(CH₃)₃CNH₂ adsorbed on ethylbenzene-precovered Ru(0001) (1.3 PhEt/nm²), 1.59 nm² cell, PhEt: ethylbenzene; RPBE//rev-vdW-DF2 (remark: the same calculation in rev-vdW-DF2 missed its lab check on clean surfaces; the clean surface's cell may differ in width); shift in adsorption energy vs. the clean surface (positive if weaker): 0.25 eV
CH₃CH(CH₃)OH adsorbed on the (111) face of rhodium after preadsorption of 1.9 C5H4CH3 groups per nm², supercell area of 1.57 nm²; optB88-vdW//rev-vdW-DF2 (remark: the same calculation in rev-vdW-DF2 missed its lab check on clean surfaces; the clean surface's cell may differ in width; it binds differently on the clean surface); shift in adsorption energy vs. the clean surface (positive if weaker): 0.05 eV